Computed values

Ta at the coincidence interface of Ru(0001) with Al-terminated α-Al2O3(0001), most stable site, one solute atom per 0.76 nm², matched at 3:1 surface cells, rotated by 30°, Al2O3 strained by -1.6% and -1.6% by DFT (r2SCAN) (remark: an idealized interface, with no sites tried inside the Al2O3; a lower structure may exist; a lower, rearranged form isn't counted) → shortest Ta-Ru distance from the solute 2.63 Å, Bader charge on the Ta solute atom 1.46 e, Voronoi cell volume of the Ta solute 14.0 Å^3